{"compound": "interstitial B in the subsurface of Ni/Si-terminated NiSi(010)", "system": "axes b < a < c, 1.7 B atoms/nm², most stable site up to 2.15 Å deep", "method": "rev-vdW-DF2", "remark": "a host atom moved far off its site; metastable, as a structure with a displaced host atom lies over 1 eV lower", "Δr_max (host atoms) [Å]": 1.40, "energy penalty for host lattice deformation [eV]": 1.94}
{"compound": "bare alpha-Al2O3 (0001)", "system": "surface Al atom (bonded to 3 O, and to Cl of the adsorbate; 0.7 Å above the adsorbate-free surface's top heavy atom) beside intact adsorbed WOCl4, coverage 0.73 per nm²", "method": "HSE06 ΔSCF on r2SCAN+rVV10 geometries", "remark": "its lab check passed, but had no case like this; partly dissociated, with a bond stretched by over 18%; at best metastable, as a reacted form is lower; a bond of the surface opens", "XPS chemical shift of Al 2p3/2 from the substrate component [eV]": 0.72}
{"compound": "amorphous Ga-Zn oxide (Ga:Zn = 1:1)", "system": "O atom (bonded to 1 Ga and 2 Zn; 3.65 Å from the defect) at interstitial H (charge -1; as a hydroxyl; nearest metals Zn at 2.5 Å, Ga at 2.6 Å, Ga at 2.6 Å, Zn at 2.7 Å and Zn at 2.9 Å)", "method": "DFT (r2SCAN)", "remark": "not checked against measurements; a learned potential made the glass; metals trap two of the electrons; without the cell's charged background, about 0.2 eV higher per unit of positive charge; with the core hole its sign may differ", "initial-state O 1s core-level shift (CLS) from the mean O binding energy in the defect-free film [eV]": -0.21, "change in the atom's initial-state O 1s binding energy on introducing the defect [eV]": 0.03}
{"compound": "beta-Si3N4", "system": "pair made of substitutional aluminum on the silicon site and a silicon-on-nitrogen antisite defect, on the N site with 3 Si neighbours at a mean 1.73 Å, net spin 0 μB at charge 0 and 1 μB at charge -1, in a metastable form at charge -1", "method": "DFT (r2SCAN)", "remark": "one charge is never the lowest (negative U); the pair isn't bound at some charges; other motions may carry the capture; the carrier changes its orbital on the way; such barriers missed their lab check, and real ones can be far lower", "Marcus barrier for valence-band hole capture by the -1 charge state [eV]": 1.06}
{"compound": "non-polar Pbcn phase of HfO2 with 12.5% of the cations replaced by Ti", "system": "clamped to the polar phase's (001) plane at 0% biaxial strain, in its own lowest orientation, one quasi-random Hf28Ti4O64 cell", "method": "HSE06 on r2SCAN+rVV10 geometries", "remark": "not checked against measurements", "film energy relative to the polar orthorhombic phase (Pca2_1) film [meV per formula unit]": -28.2}
{"compound": "TiF3 adsorbed on Si/Ti-terminated C54-TiSi2(131) (axes a < b < c)", "method": "rev-vdW-DF2", "minimum adsorbate–surface Ti–Si distance [Å]": 2.60, "d_min(Ti_ads-Ti_surf) [Å]": 3.02, "minimum adsorbate–surface F–Ti distance [Å]": 2.00, "longest Ti-F bond length in the adsorbate [Å]": 1.96}
{"compound": "gaseous MgH(NEtMe)", "system": "name: (ethylmethylamido)hydridomagnesium", "method": "G0W0@ωB97X-D3(BJ)//ωB97X-D3(BJ)", "remark": "not checked against measurements", "E_B of occupied level 14 (numbered from the HOMO, degenerate levels grouped) [eV]": 26.8}
{"compound": "amorphous InGaZnO_x (In/Ga/Zn molar ratio 2/3/1)", "system": "O atom (bonded to 1 In and 2 Ga at 1.86 to 2.10 Å), defect-free, quenched sample 4", "method": "r2SCAN with semicore states", "remark": "such values missed their lab check; a learned potential made the glass", "¹⁷O C_Q [MHz]": 5.34}
{"compound": "MoP", "space_group": "P-6m2", "system": "V_P–B complex, B next to 6 Mo, including the vacancy's formation, B taken from B2H6 with release of H2, removed P referred to the pure element", "method": "DFT (r2SCAN)", "remark": "not checked against measurements", "heat of solution without zero-point correction [eV]": 1.37, "dissolution energy including zero-point vibrational energy [eV]": 1.01}
{"compound": "(101)-oriented alpha-cristobalite SiO2 with 4.9 Q3 Si-OH surface sites per nm²", "system": "band of the symmetric Hf-C stretch of CH bonded to two C and Hf (mixed with the skeletal bend at Hf bonded to five C and three O; one mode per cell) at the reacting site after the step O-Hf(C5H5)(NMe2)(OH)* + H2O → O-Hf(C5H5)(OH)2* + HNMe2 (earlier: HfCp(NMe2)3 binds at O-H and loses NMe2 as HNMe2, then H2O replaces the grafted group's NMe2 with OH, releasing HNMe2), 1.6 nm² cell", "method": "r2SCAN+rVV10", "remark": "such values missed their lab check in r2SCAN+rVV10; the product may have lower forms; less sure, as it couples to atoms that were held", "harmonic vibrational wavenumber ν̃ [1/cm]": 303, "harmonic wavenumber after deuteration (H → D) [1/cm]": 285}
{"compound": "amorphous In-Ga-Zn oxide (In:Ga:Zn = 3:2:1)", "system": "O atom (bonded to 3 Ga and 1 Zn; 3.20 Å from the defect) at interstitial H (charge +1; as a hydroxyl; nearest metals Zn at 2.4 Å, In at 2.6 Å, Zn at 2.8 Å, Ga at 3.2 Å and Ga at 3.4 Å)", "method": "HSE06 on r2SCAN geometries", "remark": "such values missed their lab check; a learned potential made the glass", "¹⁷O C_Q [MHz]": 4.43}
{"compound": "bare TiN (100) substrate", "system": "Si atom (in C4H12NSi; bonded to 2 H and N, and to N of the surface) of the adsorbed product of the step SiH2(NEt2)2 → SiH2(NEt2)* + NEt2*, coverage 0.86 per nm²", "method": "RPBE ΔSCF on r2SCAN+rVV10 geometries", "remark": "not checked against measurements; the program warned about the relaxation's electronic state; the product may have lower forms; the hole is probably overscreened in this small cell", "core-level Si 2p3/2 binding-energy shift (relative to Si bonded to 2 H and 2 N in gaseous SiH2(NEt2)2, after adding the adsorbate-free surface's work function) [eV]": -1.48}
{"compound": "Cu2Al3", "space_group": "P-3m1", "system": "free-standing 0.86 nm diameter [0001] nanowire, 20 atoms per repeat, as Al12Cu8", "method": "PBEsol on rescaled r2SCAN geometries", "electronic density of states at the Fermi energy, N(E_F) [states/(eV atom)]": 0.287}
{"compound": "amorphous InGaZnO_x (In/Ga/Zn molar ratio 3/1/2)", "system": "In atom (with a share of the trapped electrons; neighbours O at 2.14, 2.14, 2.23, 2.56 and 2.62 Å; nearest metal In at 3.05 Å; 1.74 Å from the defect) at an O vacancy with one H 2.0 Å away (charge -1; as H on metal; the missing O was bonded to 3 In; the metals nearest to the vacant site are In at 1.7 Å, In at 1.7 Å, In at 2.2 Å, Ga at 3.6 Å and Ga at 3.6 Å)", "method": "LAK on r2SCAN geometries", "remark": "such values missed their lab check, which had only other elements; a learned potential made the glass; metals trap two of the electrons, and in HSE06 such forms are almost never as stable as charge +1; the sign means little, as η is near 1", "¹¹⁵In quadrupole coupling C_Q (eQV_zz/h) [MHz]": -221, "asymmetry parameter η of the electric field gradient tensor": 0.88}
{"compound": "bare InP (110) substrate", "system": "C atom (in CH3O; bonded to 3 H and O) of the adsorbed product of the step MeOH → OMe* + H* (MeOH dissociates at a bond to H), coverage 0.68 per nm²", "method": "PBEsol ΔSCF on r2SCAN+rVV10 geometries", "remark": "its lab check passed, but had no case like this; the product may have lower forms", "binding energy E_b of the carbon 1s level with respect to the vacuum level of the surface without adsorbates (calibrated to one measured line) [eV]": 289.95}
{"compound": "S-substituted tetragonal HfO2 (P42/nmc) with S on 6.25% of the anion sites", "system": "stress-free, Hf32O60S4 cell", "method": "DFT (PBEsol)", "remark": "not checked against measurements; the tetragonal cell is distorted, and is tetragonal only on average", "one third of the trace of the optical dielectric tensor": 5.47}
{"compound": "hydroxylated monoclinic HfO2(-111), with 2.3 terminal OH and 2.3 bridging OH per nm²", "system": "band of the skeletal bend at CH bonded to two C and Hf (the lower in wavenumber of 2 such; 4 modes per cell) at the reacting site after the step O-H* + HfCp2Cl2 → O-Hf(C5H5)2Cl* + HCl, 1.3 nm² cell", "method": "DFT (PBEsol)", "remark": "such values missed their lab check in r2SCAN+rVV10; the product may have lower forms", "harmonic vibrational frequency (intensity-weighted average) [1/cm]": 606}
{"compound": "Ti-for-Al substitution at the Σ5 (210)[001] symmetric tilt grain boundary in RuAl of CsCl type", "system": "substituting on the most compressed Al site, one solute atom per 1.19 nm²", "method": "DFT (r2SCAN)", "remark": "not checked against measurements", "ΔE_seg from a substitutional site in bulk RuAl (negative = attractive) [eV]": 0.82}
{"compound": "F-doped rutile GeO2 (P42/mnm) with 2.08% of the O sites substituted (1.5×10²¹ cm⁻³)", "system": "periodic array of neutral dopants, at the undoped r2SCAN lattice", "method": "DFT (r2SCAN)", "remark": "not checked against measurements", "SOC-induced change in E_F − E_CBM (undoped host, rigid-band approximation, same electron concentration) [eV]": 0.000}
{"compound": "Ge(111), with one F on each top Ge atom", "system": "etch step (*Ge)GeF3 + H2O(g) → *GeH + GeF3(OH)(g) (H2O breaking the last Ge-Ge back bond; once the site has reacted with 2 F2), 1.25 nm² cell", "method": "r2SCAN+rVV10", "remark": "this method missed its lab check on barriers; a higher saddle may lie on the way; an adsorbed atom starts beneath the surface; may include the relief of strain in an etched pit; other bonds change too", "E(TS) − E(adsorbed products) [eV]": 0.68}
{"compound": "Si(CH3)4 + NH2 → Si(CH2)(CH3)3 + NH3 (abstraction, gas phase)", "method": "ωB97X-D3(BJ)", "N-H bond length in the second product (bond formed by the reaction) [Å]": 1.01, "MBO of the newly formed N–H bond in product 2": 1.00, "Hirshfeld charge on N in the second product [e]": -0.33}
{"compound": "clean rhodium (111) surface", "system": "ordered monolayer of the alcohol C18H38O (R-OH → RO* + ½ H2, R = octadecyl), 4.6 molecules per nm², 2 per cell", "method": "rev-vdW-DF2", "remark": "this kind of calculation missed its lab check; such changes were mostly too negative", "change in work function after coating (Δφ) [eV]": -1.47}
{"compound": "Co", "space_group": "P63/mmc", "system": "step along [0001] on the (10-10) surface, unreconstructed, terrace ending in a close pair of planes, one layer high, from the vicinal (4-1-30) surface with terraces 8.6 Å wide, lowest-energy edge termination in PBEsol, whose least coordinated atom is Co with 7 neighbours", "method": "DFT (PBEsol)", "reduction in step energy per period due to relaxation [meV]": 55, "total coordination deficit per step period relative to the terraces (r_cut = 2.92 Å)": 3, "translational period parallel to the ledge [Å]": 3.96, "step height [Å]": 2.13}
{"compound": "aqueous-phase hydrolysis of the Si-O linkage by water in the Si(OSiH3)(OH)2-OSiH3 cluster representing SiO2", "system": "no further explicit waters, etchant at 1 mol/L, associative path", "method": "ωB97M-V/SMD//B3LYP-D4", "remark": "this method missed its lab check", "gas-phase electronic term ΔE‡_gas of the Gibbs energy of activation at 25 °C [kJ mol⁻¹]": 95.1, "contribution of implicit solvation to the free energy of activation at 25 °C [kJ mol⁻¹]": 13.6, "zero-point energy contribution to the Gibbs free energy of activation at 25 °C [kJ mol⁻¹]": 3.2, "thermal enthalpy contribution to the Gibbs free energy of activation at 25 °C [kJ mol⁻¹]": -5.8, "-TΔS term in the Gibbs free energy barrier at 25 °C [kJ mol⁻¹]": 37.1}